| Compound | Space group | System | Functional | Remark | Result |
|---|---|---|---|---|---|
| gas-phase dissociation Sn(OH)(Me-amd) → Sn(OH) + Me-amd | - | Me-amd: N,N'-dimethylacetamidinato | r2SCAN-D4//ωB97X-D3(BJ) | not checked against measurements | ΔE_diss(0 K) 3.35 eV |
| gaseous Hf(CH2SiMe3)Cl3 | - | name: trichloro(trimethylsilylmethyl)hafnium | binary-encounter-Bethe (BEB) theory on Hartree-Fock orbitals with an ωB97M-V threshold | not checked against measurements; Hartree-Fock's electronic state may differ from DFT's | total ionization cross section at an incident electron energy of 70 eV 26.6 Å²; total ionization cross section at an incident electron energy of 100 eV 25.7 Å²; total ionization cross section at an incident electron energy of 200 eV 20.1 Å²; total ionization cross section at an incident electron energy of 500 eV 11.6 Å²; total ionization cross section at an incident electron energy of 1000 eV 6.99 Å² |
| aqueous conversion of [Sr(NO3)(H2O)8]⁺ (capped square antiprismatic, singlet, ligand bound by 1 O) to [Sr(NO3)(H2O)6]⁺ (dodecahedral, singlet, ligand bound by 2 O) | - | balanced by liquid water; ligand, in any protonation state: nitrate | ωB97M-V/SMD//B3LYP-D4 with no outer waters | not checked against measurements | standard Gibbs free energy change at 25 °C -13.2 kJ/mol |
| amorphous indium gallium zinc oxide with an atomic ratio of In:Ga:Zn = 5:1:3 | - | In atom (bonded to 6 O; 3.95 Å from the defect) at an O vacancy (charge 0; the missing O was bonded to 1 Ga and 2 Zn; nearest metals Ga at 1.6 Å, Zn at 1.7 Å, Zn at 1.8 Å, In at 3.0 Å and Ga at 3.4 Å) | r2SCAN | such values missed their lab check, which had only other elements; a learned potential made the glass | ¹¹⁵In quadrupolar coupling constant C_Q -131 MHz; η (EFG) 0.89 |
| Ga substituting for one Ru atom in the top layer of the Al/Ru-terminated RuAl(110) surface | - | - | r2SCAN+rVV10 on rescaled rev-vdW-DF2 geometries | the same calculation in rev-vdW-DF2 missed its lab check on pure metals; the slab may have a lower magnetic state | formation energy of substitutional Ga at the Ru site relative to GaH3(g) − 3/2 H2(g) and Ru(s) -2.57 eV; seg. energy (ref. like site at depth 4.2 Å, negative favors this site) -1.47 eV |
| ThCr2Si2-type BaRu2As2 | I4/mmm | r2SCAN-relaxed structure | LAK | - | Sharvin conductance per unit area through the (001) plane 0.197 ×10¹⁵ S/m²; Sharvin conductance per unit area through the (100) plane 0.315 ×10¹⁵ S/m²; Sharvin conductance per unit area through the (110) plane 0.305 ×10¹⁵ S/m²; Sharvin conductance per unit area through the (101) plane 0.308 ×10¹⁵ S/m²; Sharvin conductance per unit area through the (111) plane 0.300 ×10¹⁵ S/m² |
| Sb_5 cluster on α-cristobalite SiO2(101) with 4.9 single silanols per nm² | - | lowest-energy structure found, unreacted with the surface | rev-vdW-DF2 | the same calculation in r2SCAN+rVV10 missed its lab check | energy gain per atom on clustering of isolated adatoms (positive if clustering is favourable) 2.20 eV; E_(N−1) + E_1 − E_N (adsorbed clusters and isolated adatom) 1.61 eV; mean adsorption energy per atom relative to free atoms (positive = exothermic) 2.39 eV; E_3 + E_2 − E_N (adsorbed clusters, N the total number of atoms) 2.12 eV |
| amorphous In-Ga-Zn oxide (In:Ga:Zn = 1:2:1) | - | O atom (neighbours Ga at 1.79 Å (which has 3 O), Ga at 1.84 Å (4 O), Ga at 2.01 Å (5 O); 2.57 Å from the defect) at an O vacancy (charge +1; the missing O was bonded to 2 Ga and 1 Zn; nearest metals Ga at 1.9 Å, Zn at 1.9 Å, Ga at 1.9 Å, Ga at 3.1 Å and Ga at 3.3 Å) | r2SCAN | a learned potential made the glass; the structure isn't a minimum in HSE06; this form is never the stable one in HSE06 | N_s↑ − N_s↓ in the atom's PAW sphere 0.004 electrons; l = 1 projected spin population in the atom's PAW augmentation sphere 0.063 electrons |
| isolated K⁰–Sc⁰ atom pair | - | head-on impact, CM-frame energies, lowest electronic state obtained | scalar-relativistic PBE0 | not checked against measurements | distance of closest approach at 1000 eV 0.4766 Å; distance of closest approach at 3000 eV 0.3117 Å |
| gas-phase dissociative ionization e⁻ + SeMe(NCO) → SeMe + NCO⁺ + 2 e⁻ | - | - | PBE0-D3(BJ)//ωB97X-D3(BJ) | not checked against measurements | reaction threshold energy from thermochemistry at 0 K 14.35 eV |
| wurtzite-structure AlN with 50% of its cation sites occupied by Sc | - | (0001)-oriented film at +2% biaxial strain, single Al24Sc24N48 special quasirandom structure | r2SCAN+rVV10 | not checked against measurements | c-axis longitudinal acoustic velocity with piezoelectric stiffening 7.80 km/s |
| isolated Na⁰–Re⁰ atom pair | - | head-on impact, CM-frame energies, lowest electronic state obtained | scalar-relativistic ωB97M-V | not checked against measurements; lacks spin-orbit coupling, which matters here | distance of closest approach at 1 eV 2.232 Å; distance of closest approach at 3 eV 1.939 Å; distance of closest approach at 10 eV 1.579 Å; distance of closest approach at 30 eV 1.287 Å; distance of closest approach at 100 eV 0.993 Å |
| O vacancy near the interface of orthorhombic Hf0.5Zr0.5O2(100) on amorphous SiO2 | - | distance from interface 2 into o-Hf0.5Zr0.5O2: 4.5 Å, site bonded to 1 hafnium and 2 zirconium atoms | HSE06 | one site in one model; this method missed its lab check; includes rebonding | vertical level above valence band of orthorhombic Hf0.5Zr0.5O2 (charge +2 to +1) 4.86 eV; lattice relaxation energy following the vertical +2 → +1 transition 1.19 eV; vertical level above valence band of orthorhombic Hf0.5Zr0.5O2 (charge +1 to +2) 2.31 eV; lattice relaxation energy following the vertical +1 → +2 transition 1.35 eV; total mass-weighted displacement, +2/+1 11.4 amu^½ Å |
| interstitial H in amorphous In-Ga-Zn oxide (In:Ga:Zn = 1:4:1) | - | 174-atom sample no. 6 | HSE06 (relaxed in HSE06) | a learned potential made the glass; not checked against measurements; the RPA puts such levels lower in energy | charge transition level ε(+1/-1) below the CBM using the lowest-energy site of each charge state (-1 state restricted to the hydride) -0.34 eV; +1/-1 transition level depth below the conduction band edge, from the global-minimum site of each charge state -0.06 eV |
| substitutional Ni on Si sites at the (101) twin boundary of MnP-type NiSi | - | distance to GB plane 3.2 Å, Si substituted, Γ = 1/1.01 nm⁻² (antisite atoms) | r2SCAN | not checked against measurements | segregation energy from substitutional solution in the NiSi bulk (negative when the solute is bound) -0.15 eV |
| hydroxylated α-Al2O3(0001) surface with 15.3 bridging OH groups per nm² | - | band of the O-H stretch of weakly hydrogen-bonded OH bonded to two Al (the higher in wavenumber of 2 such; 2 modes per cell) at the reacting site after the step O-H* + MoOCl4 → O-MoOCl3* + HCl, lateral cell size 1.4 nm² | r2SCAN+rVV10 | such values missed their lab check in r2SCAN+rVV10; the product may have lower forms | lowest harmonic normal-mode frequency within the band 3707 cm-1; ω_harm (highest mode of the band) 3718 cm-1 |
| the coincidence interface of tetragonal MoSi2(110) with bcc Ta(110) | - | matched at 3:7 surface cells, rotated by 24.7°, Ta strained by 1.4% and -3.1% | PBEsol | the same calculation in r2SCAN missed its lab check; an idealized interface | W_adh 4.54 J m⁻² |
| amorphous HfO2 with 6.7 OH/nm² | - | dichlorobis(cyclopentadienyl)hafnium adsorbed on a full inhibitor layer of acetylacetone (enol) (bound by Hacac + OH* → C5H7O2* + H2O; 3.3 per nm²), less one molecule per cell,, 1.19 nm² supercell, gas pressure 10 Pa | transition-state theory on rev-vdW-DF2//r2SCAN+rVV10 | not checked against measurements; one patch of a glass that a learned potential made; with estimated vibrations | log10 θ_mol,eq (fractional, non-reactive) at 250 °C -9.0 |
| amorphous InGaZnO4 (a-InGaZnO4) | - | O atom (bonded to 1 Ga and 3 Zn at 1.87 to 2.19 Å), defect-free, melt-quenched sample 8 | r2SCAN with semicore states | such values missed their lab check; a learned potential made the glass | ¹⁷O quadrupolar coupling constant C_Q 3.44 MHz |
| beta-trisilicon tetranitride | - | phosphorus–vacancy defect pair (P_{Si}–Vac_{N}), net charge -3, electron spin 1/2, host N site with 3 bonds to Si averaging 1.74 Å, symmetry close to Cs | HSE06 | its atoms moved far from the named sites | sum of N atomic spin populations 0.32 electrons; sum of P atomic spin populations 0.56 electrons; sum of Si atomic spin populations 0.13 electrons |
| bare tungsten(110) | - | reaction AlMe2(OiPr) → AlC4H10O* + CH3* (AlMe2(OiPr) = isopropoxodimethylaluminium) at a full inhibitor layer of (dimethylamino)trimethylsilane (bound by SiMe3(NMe2) → SiC5H14N* + ½ H2; 2.0 per nm²), 1.48 nm² supercell, gas pressure 10 Pa | transition-state theory on r2SCAN+rVV10 | not checked against measurements; from a constrained structure, not a true saddle; the top may be a constrained point on the way into the layer; with estimated vibrations | log10(A / s⁻¹) for the reaction from the adsorbed state at 250 °C 12.1; log10[k(250 °C)/s⁻¹] for the adsorbed precursor state reacting 3.1 |
| O-vacancy defect near the interface of an amorphous Al2O3 film on amorphous In3GaZn2O8 | - | 3-coordinated site (all Al) in amorphous Al2O3, 3.2 Å away from interface 2 | HSE06 | one site in one model; a nearby site is lower; a lower state of another sort isn't counted; not converged with the cell's size; a lower structure may be missing; this method missed its lab check | U_eff (q = +1) -1.35 eV |
| gas-phase dissociation Mo(CO)4(CNMe)⁺ → Mo(CO)4 + CNMe⁺ | - | CNMe: methyl isocyanide | ωB97M-V//ωB97X-D3(BJ) | not checked against measurements; far from the other functionals | 0 K dissociation energy 6.11 eV |
| iridium monosilicide (IrSi) | Pnma | free-standing 0.58 nm diameter [010] nanowire, 6 atoms per unit cell, composition Ir3Si3 | RPBE on rescaled r2SCAN geometries | its moments gain little, and may vanish with more k-points | DOS at E_F 0.416 states/(eV atom) |
| isolated F⁰–Ir⁰ atom pair | - | lowest state found, φ defined by V(r) = (Z_1Z_2e²/4πε_0r)φ(r) | scalar-relativistic r2SCAN | not checked against measurements; lacks spin-orbit coupling, which matters here | V(r)/[Z₁Z₂e²/(4πε₀r)] at a separation of 1.4 Å 0.000261; V(r)/[Z₁Z₂e²/(4πε₀r)] at a separation of 1.5 Å -0.000210; V(r)/[Z₁Z₂e²/(4πε₀r)] at a separation of 1.6 Å -0.000492 |
| CO2* on Si-terminated PtSi(011) (setting with b < a < c) | - | - | detailed balance with unit sticking on rev-vdW-DF2 | this method missed its lab check on binding energies | log10 of the desorption rate constant in s⁻¹ at 200 °C 11.0; log10 of the desorption rate constant in s⁻¹ at 300 °C 11.8; log10 of the desorption rate constant in s⁻¹ at 400 °C 12.4 |
| oxygen vacancy (V_O) close to the interface between amorphous SiO2 and amorphous InGaZnO4 (model 2) | - | 0.5 Å from interface 1 in a-InGaZnO4, coordinated by 1 In, 1 Si and 1 Zn | HSE06 | one site in one model; one charge is only metastable; the glass itself may hold the carrier; includes a wider rearrangement of the stack; not converged with the cell's size; a lower structure may be missing; this method missed its lab check | ε(+2/+1) − E_VBM, a-InGaZnO4 3.08 eV; (+2/+1) charge transition level below the CBM of amorphous InGaZnO4 -0.46 eV; ε(+2/+1) − E_VBM, a-SiO2 4.55 eV; (+2/+1) charge transition level below the CBM of amorphous SiO2 2.92 eV; ε(+2/0) − E_VBM, a-InGaZnO4 2.80 eV; (+2/0) charge transition level below the CBM of amorphous InGaZnO4 -0.17 eV |
| Sb in place of one Al atom 2.5 Å below the Al/Sc-terminated Al3Sc(111) surface | - | - | BEEF-vdW on rescaled rev-vdW-DF2 geometries | the same calculation in rev-vdW-DF2 missed its lab check on pure metals | formation energy of substitutional Sb at the Al site relative to SbH3(g) − 3/2 H2(g) and Al(s) -1.00 eV; seg. energy (ref. like site at depth 4.9 Å, negative favors this site) -0.27 eV |
| gaseous WCp(CO)2 | - | name: dicarbonyl(cyclopentadienyl)tungsten | binary-encounter-Bethe (BEB) theory on Hartree-Fock orbitals with an ωB97M-V threshold | not checked against measurements; Hartree-Fock's electronic state may differ from DFT's; a ground state's spin is unsure | total ionization cross section at an incident electron energy of 8 eV 0.142 Å²; total ionization cross section at an incident electron energy of 10 eV 0.767 Å²; total ionization cross section at an incident electron energy of 12 eV 2.04 Å²; total ionization cross section at an incident electron energy of 15 eV 3.84 Å²; total ionization cross section at an incident electron energy of 20 eV 7.57 Å²; total ionization cross section at an incident electron energy of 30 eV 13.8 Å² |
| CH2CCHC(CH2)O(a) → CH2C(O)CHCCH(a) + H(a) on the Mo(110) facet | - | - | r2SCAN+rVV10//rev-vdW-DF2 | not checked against measurements | Δ_rE for separately adsorbed species -0.87 eV |
| L12 TiPt3 | Pm-3m | r2SCAN structure | PBEsol + Boltzmann transport with a constant relaxation time | the same calculation in r2SCAN missed its lab check on Hall coefficients for a constant mean free path; the mean Hall coefficient's sign depends on the scattering that is assumed; may not be converged | ordinary low-field Hall coefficient R_H at 295 K (negative for electrons) 13.5 ×10⁻¹⁰ m³/C |
| amorphous HfO2 on amorphous InGa3Zn2O8 | - | Ga atom (bonded to 4 O at 1.82 to 1.95 Å; 2.5 Å from the defect's centre; 5.1 Å into the amorphous InGa3Zn2O8 from the interface) at an O vacancy (charge +2; 4.1 Å into the amorphous InGa3Zn2O8 from the interface) in a stack | PBEsol ΔSCF on HSE06 geometries | atoms' shifts narrowly missed their lab check; one small model of the interface; includes a wider rearrangement of the stack; atoms move off their sites | ΔE_B(Ga 2p) relative to the same atom in the defect-free system 0.64 eV; initial-state part of the defect-induced Ga 2p BE shift (same atom, with vs. without the defect) 0.72 eV; final-state (screening) contribution to the Ga 2p binding energy shift relative to the same atom in the defect-free structure -0.08 eV |